First-principles data

crystal; space group; theory; ΔEf [eV per atom]
tetragonal BaPd2Ge2 (barium palladium germanide); I4/mmm; r2SCAN meta-GGA; -0.69
NaAl(CN2)2; Pnma; r²SCAN+rVV10; -0.59
monoclinic K5InSe4 (potassium indium selenide); P2_1/m; r²SCAN+rVV10; -1.25
cubic Bi3Sb (bismuth antimonide); Im-3m; r²SCAN+rVV10; 0.06
orthorhombic HgCdSb2 (mercury cadmium antimonide); P2_12_12_1; r²SCAN+rVV10; -0.02
triclinic CuAgAsP3; P-1; r²SCAN+rVV10; -0.05
triclinic La8LuSc5Al2O24; P-1; r2SCAN meta-GGA; -3.75
tetragonal lutetium stannate; P4_12_12; HSE06 hybrid DFT; -2.49
Mg3Zn7; P63/mmc; r2SCAN meta-GGA; -0.08
orthorhombic Sr2HfO4 (strontium hafnium oxide); Pbca; r2SCAN meta-GGA; -3.45
tetragonal TcOs2Al3Ge2 (technetium osmium aluminum germanide); P4/mmm; r2SCAN meta-GGA; -0.43
monoclinic La2TiNbO3N3; Pm; r2SCAN meta-GGA; -2.56